Crystal & Symmetry & Case & Theory & Result & experiment \\
\hline
pseudobrookite magnesium dititanate & - & spin polarisation off & r2SCAN+U & E_f -3.27 eV atom⁻¹ & MgTi2O5 (Cmcm): formation enthalpy -2509.3 kJ/mol, or -3.251 eV/atom (298 K, solution calorimetry) \\
tetragonal Co5Y4NaC5 & P42/m & - & DFT (r2SCAN) & largest atom-resolved magnetic moment 1.48 μB; μ_0M 0.00 T; modulus of the electron spin polarization P(E_F) 0.00 % & - \\
tetragonal CuF (copper monofluoride) & I4/mmm & - & DFT (r2SCAN) & E_f -1.09 eV atom⁻¹ & - \\
rhombohedral TcV3Th2 & R-3m & - & DFT (r2SCAN) & largest atom-resolved magnetic moment 1.64 μB; μ_0M 0.05 T; modulus of the electron spin polarization P(E_F) 5 %; energy of the lowest non-ferromagnetic order relative to the ferromagnetic state -34 meV per magnetic atom & - \\